First-principles data

| crystal | space group | case | functional | result |
|---|---|---|---|---|
| CuPt-ordered In2PAs | #160 | - | PBEsol | volume 26.8 Å³/atom |
| BiTe (bismuth monotelluride) | #166 | (0001) plane strained biaxially by +1%, remaining dimensions unchanged | PBE | density of states within about 0.2 eV of the Fermi level 0.684 states/eV per atom; energy relative to the unstrained cell 2.547 meV/atom; mean in-plane stress, positive in tension 1.182 GPa |